With HSE06 hybrid DFT, we obtain for C-site S complexed with a C antisite on the Si site in 4H-SiC (most stable configuration of each charge state) (remark: not checked against measurements) a (+1/0) charge transition level above the VBM at -1.5% hydrostatic volume change of 2.299 eV, a (+1/0) charge transition level above the VBM at +1.5% hydrostatic volume change of 2.309 eV, a (+1/0) charge transition level above the VBM at -2% biaxial strain in the (001) plane of 2.209 eV, a (+1/0) charge transition level above the VBM at +2% biaxial strain in the (001) plane of 2.204 eV, a (+1/0) charge transition level above the VBM at -1% strain under uniaxial stress along [100], most favorable defect orientation of 2.225 eV and a (+1/0) charge transition level above the VBM at +1% strain under uniaxial stress along [100], most favorable defect orientation of 2.262 eV.
With HSE06 hybrid DFT, we obtain for Hf-site Ti complexed with Si-site P in tetragonal HfSiO4 (I41/amd) (most stable configuration of each charge state) (remark: the supercell may bias an open shell's anisotropy; not checked against measurements) a (0/-1) charge transition level above the VBM at -1.5% hydrostatic volume change of 6.033 eV, a (0/-1) charge transition level above the VBM at +1.5% hydrostatic volume change of 5.735 eV, a (0/-1) charge transition level above the VBM at -2% biaxial strain in the (001) plane of 6.203 eV, a (0/-1) charge transition level above the VBM at +2% biaxial strain in the (001) plane of 5.550 eV, a (0/-1) charge transition level above the VBM at -1% strain under uniaxial stress along [100], most favorable defect orientation of 5.970 eV and a (0/-1) charge transition level above the VBM at +1% strain under uniaxial stress along [100], most favorable defect orientation of 5.814 eV.
With HSE06 hybrid DFT, we obtain for O-site N complexed with Mg-site Li in periclase (MgO) (most stable configuration of each charge state) (remark: the supercell may bias an open shell's anisotropy; not checked against measurements) a (0/-1) charge transition level above the VBM at -1.5% hydrostatic volume change of 1.715 eV, a (0/-1) charge transition level above the VBM at +1.5% hydrostatic volume change of 1.696 eV, a charge transition level ε(0/-1) relative to the VBM at -2% biaxial strain in the (001) plane, most favorable defect orientation of 1.678 eV, a charge transition level ε(0/-1) relative to the VBM at +2% biaxial strain in the (001) plane, most favorable defect orientation of 1.662 eV, a (0/-1) charge transition level above the VBM at -1% strain under uniaxial stress along [110], most favorable defect orientation of 1.702 eV and a (0/-1) charge transition level above the VBM at +1% strain under uniaxial stress along [110], most favorable defect orientation of 1.692 eV.
With HSE06 hybrid DFT, we obtain for N on O's site next to Y on Hf's site in HfO2 (Pca21) (in its lowest form at each charge) (remark: the supercell may bias an open shell's anisotropy; not checked against measurements) a (+2/+1) charge transition level above the VBM at -1.5% hydrostatic volume change of 1.787 eV, a (+2/+1) charge transition level above the VBM at +1.5% hydrostatic volume change of 1.802 eV, a (+2/+1) charge transition level above the VBM at -2% biaxial strain in the (001) plane of 1.688 eV, a (+2/+1) charge transition level above the VBM at +2% biaxial strain in the (001) plane of 1.927 eV, an ε(+2/+1) − E_VBM under [100] uniaxial stress at -1% strain of 1.757 eV and an ε(+2/+1) − E_VBM under [100] uniaxial stress at +1% strain of 1.827 eV.
With HSE06 hybrid DFT, we obtain for Ga-site Mo in zincblende GaP (F-43m) (most stable configuration of each charge state) (remark: not checked against measurements) a (+1/0) charge transition level above the VBM at -1.5% hydrostatic volume change of 0.915 eV, a (+1/0) charge transition level above the VBM at +1.5% hydrostatic volume change of 0.951 eV, a charge transition level ε(+1/0) relative to the VBM at -2% biaxial strain in the (001) plane, most favorable defect orientation of 0.792 eV, a charge transition level ε(+1/0) relative to the VBM at +2% biaxial strain in the (001) plane, most favorable defect orientation of 0.802 eV, a (+1/0) charge transition level above the VBM at -1% strain under uniaxial stress along [110], most favorable defect orientation of 0.859 eV and a (+1/0) charge transition level above the VBM at +1% strain under uniaxial stress along [110], most favorable defect orientation of 0.902 eV.
With HSE06 hybrid DFT, we obtain for a vacant Al site complexed with O-site Cl in α-Al2O3 (R-3c) (most stable configuration of each charge state) (remark: the spin is unsure; the supercell may bias an open shell's anisotropy; not checked against measurements) a (0/-1) charge transition level above the VBM at -1.5% hydrostatic volume change of 1.734 eV, a (0/-1) charge transition level above the VBM at +1.5% hydrostatic volume change of 1.679 eV, a (0/-1) charge transition level above the VBM at -2% biaxial strain in the (001) plane of 1.545 eV, a (0/-1) charge transition level above the VBM at +2% biaxial strain in the (001) plane of 1.648 eV, a (0/-1) charge transition level above the VBM at -1% strain under uniaxial stress along [100], most favorable defect orientation of 1.717 eV and a (0/-1) charge transition level above the VBM at +1% strain under uniaxial stress along [100], most favorable defect orientation of 1.715 eV.
With HSE06 hybrid DFT, we obtain for O-site S complexed with O-site S in beta-Ga2O3 (C2/m) (most stable configuration of each charge state) (remark: the pair may not be bound; its two charges lie on unlike sites or axes; not checked against measurements) a (+2/0) charge transition level above the VBM at -1.5% hydrostatic volume change of 2.140 eV, a (+2/0) charge transition level above the VBM at +1.5% hydrostatic volume change of 2.095 eV, a (+2/0) charge transition level above the VBM at -2% biaxial strain in the (001) plane of 2.148 eV, a (+2/0) charge transition level above the VBM at +2% biaxial strain in the (001) plane of 1.986 eV, an ε(+2/0) − E_VBM under [100] uniaxial stress at -1% strain of 2.119 eV and an ε(+2/0) − E_VBM under [100] uniaxial stress at +1% strain of 2.111 eV.
With HSE06 hybrid DFT, we obtain for Ge-site Au in rutile GeO2 (most stable configuration of each charge state) (remark: the supercell may bias an open shell's anisotropy; not checked against measurements) a (0/-1) charge transition level above the VBM at -1.5% hydrostatic volume change of 2.754 eV, a (0/-1) charge transition level above the VBM at +1.5% hydrostatic volume change of 2.655 eV, a (0/-1) charge transition level above the VBM at -2% biaxial strain in the (001) plane of 2.688 eV, a (0/-1) charge transition level above the VBM at +2% biaxial strain in the (001) plane of 2.754 eV, an ε(0/-1) − E_VBM under [100] uniaxial stress at -1% strain of 2.706 eV and an ε(0/-1) − E_VBM under [100] uniaxial stress at +1% strain of 2.714 eV.
Calculations on a vacant O site complexed with Y-site Al in cubic Y2O3 (most stable configuration of each charge state) with HSE06 hybrid DFT (remark: the supercell may bias an open shell's anisotropy; its two charges lie on unlike sites or axes; not checked against measurements) yield a (+1/0) charge transition level above the VBM at -1.5% hydrostatic volume change of 4.556 eV, a (+1/0) charge transition level above the VBM at +1.5% hydrostatic volume change of 4.394 eV, a charge transition level ε(+1/0) relative to the VBM at -2% biaxial strain in the (001) plane, most favorable defect orientation of 4.539 eV, a charge transition level ε(+1/0) relative to the VBM at +2% biaxial strain in the (001) plane, most favorable defect orientation of 4.256 eV, a (+1/0) charge transition level above the VBM at -1% strain under uniaxial stress along [110], most favorable defect orientation of 4.484 eV and a (+1/0) charge transition level above the VBM at +1% strain under uniaxial stress along [110], most favorable defect orientation of 4.448 eV.
With HSE06 hybrid DFT, we obtain for Si on Ga's site next to a vacancy of Ga in wurtzite GaN (P63mc) (in its lowest form at each charge) (remark: not checked against measurements) a (-1/-2) charge transition level above the VBM at -1.5% hydrostatic volume change of 1.933 eV, a (-1/-2) charge transition level above the VBM at +1.5% hydrostatic volume change of 1.912 eV, a (-1/-2) charge transition level above the VBM at -2% biaxial strain in the (001) plane of 1.923 eV, a (-1/-2) charge transition level above the VBM at +2% biaxial strain in the (001) plane of 1.780 eV, a (-1/-2) charge transition level above the VBM at -1% strain under uniaxial stress along [100], most favorable defect orientation of 1.901 eV and a (-1/-2) charge transition level above the VBM at +1% strain under uniaxial stress along [100], most favorable defect orientation of 1.886 eV.
Calculations on Ga-site Pd in ZB GaAs (most stable configuration of each charge state) with HSE06 hybrid DFT (remark: the spin is unsure) yield a (+1/0) charge transition level above the VBM at -1.5% hydrostatic volume change of 0.059 eV, a (+1/0) charge transition level above the VBM at +1.5% hydrostatic volume change of 0.056 eV, a charge transition level ε(+1/0) relative to the VBM at -2% biaxial strain in the (001) plane, most favorable defect orientation of 0.052 eV, a charge transition level ε(+1/0) relative to the VBM at +2% biaxial strain in the (001) plane, most favorable defect orientation of 0.037 eV, a (+1/0) charge transition level above the VBM at -1% strain under uniaxial stress along [110], most favorable defect orientation of 0.048 eV and a (+1/0) charge transition level above the VBM at +1% strain under uniaxial stress along [110], most favorable defect orientation of 0.053 eV.
With HSE06 hybrid DFT, we obtain for a Pt substitutional complexed with a B substitutional in diamond cubic Si (Fd-3m) (most stable configuration of each charge state) a (+1/0) charge transition level above the VBM at -1.5% hydrostatic volume change of 0.274 eV, a (+1/0) charge transition level above the VBM at +1.5% hydrostatic volume change of 0.300 eV, a charge transition level ε(+1/0) relative to the VBM at -2% biaxial strain in the (001) plane, most favorable defect orientation of 0.110 eV, a charge transition level ε(+1/0) relative to the VBM at +2% biaxial strain in the (001) plane, most favorable defect orientation of 0.107 eV, a (+1/0) charge transition level above the VBM at -1% strain under uniaxial stress along [110], most favorable defect orientation of 0.182 eV and a (+1/0) charge transition level above the VBM at +1% strain under uniaxial stress along [110], most favorable defect orientation of 0.221 eV.
With HSE06 hybrid DFT, we obtain for an As substitutional complexed with an As substitutional in diamond-cubic Ge (Fd-3m) (most stable configuration of each charge state) (remark: the pair may not be bound) a (+2/+1) charge transition level above the VBM at -1.5% hydrostatic volume change of 0.257 eV, a (+2/+1) charge transition level above the VBM at +1.5% hydrostatic volume change of 0.237 eV, a charge transition level ε(+2/+1) relative to the VBM at -2% biaxial strain in the (001) plane, most favorable defect orientation of 0.146 eV, a charge transition level ε(+2/+1) relative to the VBM at +2% biaxial strain in the (001) plane, most favorable defect orientation of 0.039 eV, a (+2/+1) charge transition level above the VBM at -1% strain under uniaxial stress along [110], most favorable defect orientation of 0.153 eV and a (+2/+1) charge transition level above the VBM at +1% strain under uniaxial stress along [110], most favorable defect orientation of 0.165 eV.
With HSE06 hybrid DFT, we obtain for Zr-site Nb complexed with O-site F in monoclinic ZrO2 (P21/c) (most stable configuration of each charge state) (remark: the pair may not be bound; the supercell may bias an open shell's anisotropy; its two charges lie on unlike sites or axes; not checked against measurements) a (+2/+1) charge transition level above the VBM at -1.5% hydrostatic volume change of 3.549 eV, a (+2/+1) charge transition level above the VBM at +1.5% hydrostatic volume change of 3.511 eV, a (+2/+1) charge transition level above the VBM at -2% biaxial strain in the (001) plane of 3.745 eV, a (+2/+1) charge transition level above the VBM at +2% biaxial strain in the (001) plane of 3.381 eV, an ε(+2/+1) − E_VBM under [100] uniaxial stress at -1% strain of 3.577 eV and an ε(+2/+1) − E_VBM under [100] uniaxial stress at +1% strain of 3.460 eV.
Calculations on Si-site Mg complexed with Si-site B in low quartz (SiO2) (most stable configuration of each charge state) with HSE06 hybrid DFT (remark: the supercell may bias an open shell's anisotropy; not checked against measurements) yield a (-1/-2) charge transition level above the VBM at -1.5% hydrostatic volume change of 3.429 eV, a (-1/-2) charge transition level above the VBM at +1.5% hydrostatic volume change of 3.494 eV, a (-1/-2) charge transition level above the VBM at -2% biaxial strain in the (001) plane of 3.402 eV, a (-1/-2) charge transition level above the VBM at +2% biaxial strain in the (001) plane of 3.485 eV, a (-1/-2) charge transition level above the VBM at -1% strain under uniaxial stress along [100], most favorable defect orientation of 3.448 eV and a (-1/-2) charge transition level above the VBM at +1% strain under uniaxial stress along [100], most favorable defect orientation of 3.487 eV.
With HSE06 hybrid DFT, we obtain for In-site Sn complexed with In-site Mg in bixbyite In2O3 (Ia-3) (most stable configuration of each charge state) (remark: the supercell may bias an open shell's anisotropy; not checked against measurements) a (+1/0) charge transition level above the VBM at -1.5% hydrostatic volume change of 0.501 eV, a (+1/0) charge transition level above the VBM at +1.5% hydrostatic volume change of 0.522 eV, a charge transition level ε(+1/0) relative to the VBM at -2% biaxial strain in the (001) plane, most favorable defect orientation of 0.582 eV, a charge transition level ε(+1/0) relative to the VBM at +2% biaxial strain in the (001) plane, most favorable defect orientation of 0.542 eV, a (+1/0) charge transition level above the VBM at -1% strain under uniaxial stress along [110], most favorable defect orientation of 0.535 eV and a (+1/0) charge transition level above the VBM at +1% strain under uniaxial stress along [110], most favorable defect orientation of 0.524 eV.